orthorhombic intermetallic VWIr2 (Cmmm) by WC -> density of states within about 0.2 eV of the Fermi level 0.797 states/eV per atom, mean Fermi velocity 4.774 10⁵ m/s
monoclinic SnGeTi2O6 (Pm) by HSE06 -> calculated band gap 3.31 eV
rhombohedral Zn5SSe4 (R3m), (11-20)-plane biaxial strain: -1.2% by PBEsol -> lattice constant c 47.74 Å, density 5.239 g/cm³, mean distance to the nearest neighbour 2.385 Å, shortest distance from S to its first shell of neighbours 2.307 Å, longest distance from S to its first shell of neighbours 2.373 Å, strain normal to the (11-20) plane 0.953 %
rhombohedral Ga7P3AsSb3 (R3m) by PET-MAD-S 1.6+D3(BJ) (machine-learned potential) -> energy of formation -0.31 eV/atom
orthorhombic nickel trialuminide (Pmmm) by EAM (force field) (remark: doubtful: it relaxed to a cell whose proportions differ from the given one's by over 8%; without LO-TO splitting) -> top optical phonon 294 cm-1
TiTa2Mn3 (P4/mmm) by PBEsol (remark: without LO-TO splitting) -> top optical phonon 329 cm-1
Ir4As4TeSe3 (R3) by optB88-vdW -> lowest optical phonon at the zone centre (negative if imaginary) 107.7 cm⁻¹
orthorhombic intermetallic HfIrCu (Cmcm), (010) in-plane biaxial strain of -2.25%, no out-of-plane cell relaxation by SCAN+rVV10 -> density of states within about 0.2 eV of the Fermi level 0.508 states/eV per atom
orthorhombic intermetallic Pt2CuGa (Fmmm) by HSE06 -> calculated band gap 0.00 eV
tetragonal diplatinum silicide (I4/mmm), shear strain of +3.6% between the [110] and [001] directions by MACE-MPA-0 (machine-learned potential) (remark: doubtful) -> lowest optical phonon at the zone centre (negative if imaginary) 149.1 cm⁻¹
rhombohedral TiV2MoO6 (titanium vanadium molybdenum oxide) (R3), (11-20)-plane biaxial strain: +2.4% by HSE06 (remark: doubtful) -> calculated band gap 0.78 eV
rhombohedral MgLa2HfO6 (magnesium lanthanum hafnium oxide) (R3) by r²SCAN (remark: doubtful) -> volume 13.1 Å³/atom